Q: What does GGA-PBEsol give for InGa3Al2As6 (space group P3m1) (+0.5% biaxial strain in the (11-20) plane) (remark: doubtful: the gap is so narrow that the bands may be inverted)?
A: The electron effective mass m* is 0.04 m0.

Q: What does GGA-PBEsol give for GeSi3O8 (space group P3)?
A: The calculated band gap is 4.69 eV.

Q: What does PET-OMat-S (machine-learned potential) give for ScCuCdAl (space group F-43m)?
A: The aggregate compressional wave velocity V_P is 4.611 km/s, the speed of sound (shear waves, polycrystal) is 2.396 km/s and the Θ_D (elastic) is 307.3 K.

Q: What does GGA-PBE give for LaFeSi (space group P4/nmm) (-0.5% uniaxial strain along [110])?
A: The mean density of states in a window of roughly ±0.2 eV centred on E_F is 0.955 states/eV per atom, the ΔE vs. the undeformed cell is 0.285 meV per atom and the longitudinal stress in uniaxial tension (+) or compression (−) is -0.847 GPa.

Task: estimate the r²SCAN result for ordered Mg0.75Cd0.25O (space group Pm-3m) (-1% (111) biaxial strain).
Answer: ΔE vs. the undeformed cell 2.870 meV per atom and mean in-plane stress (negative in compression) -3.521 GPa

Task: estimate the WC result for Hf2VC3 (space group I4/mmm).
Answer: enthalpy of formation -0.76 eV per atom

Q: What does GGA-PBE give for lithium lanthanum double tungstate (LiLaW2O8) (space group I-4) (-3% (001) biaxial strain, out-of-plane dimension fixed)?
A: The calculated band gap is 4.00 eV.

Q: What does GGA-PBEsol give for ScGa2AlO6 (space group R3) (ε_[0001] = -2.4%, uniaxial) (remark: doubtful)?
A: The hole effective mass (harmonic mean over directions) is 1.125 m0.